## Fe1 Ge16 O48 P1 Si6 (P1)
r²SCAN results
wavenumber of the strongest IR band: 882 cm^-1
IR intensity of the strongest mode: 3095 km/mol per formula unit
total IR intensity per unit volume: 52.23 km/mol per Å³
fraction of the total IR intensity in the strongest line: 6 %
frequency of the highest optical mode at q = 0 neglecting LO–TO splitting: 1134 cm^-1

## F1 H5 In3 O8 Tl1(010) surface (Pmn2_1)
DD-RSH-CAM, as a correction to r2SCAN+rVV10 results
DD-RSH-CAM ionization potential: 10.28 eV
electron affinity (EA) from the DD-RSH-CAM hybrid functional: 6.33 eV

## C4 Si3 Ti1(01-15) surface (R3m)
r²SCAN results
remark: may be polar
surface energy: 2.71 J/m2

## Ba4Cu2OSe2F4 (P-4m2)
r²SCAN results
E_form: -2.73 eV per atom

## Al3 Mo8 N16(0001) surface (R-3m)
r²SCAN results
surface energy: 1.62 J/m2

## F3 Rh1(100) surface (Pm-3m)
r²SCAN results
remark: perhaps lowered by a distortion
surface energy: 0.70 J/m2

## K1 N3 O2 Sc4(0001) surface (R-3m)
r2SCAN+rVV10 results
remark: may be polar
surface energy: 2.22 J/m2

## PbCdBr4 (P2/c), (010) surface
r2SCAN+rVV10 results
surface energy: 0.28 J/m2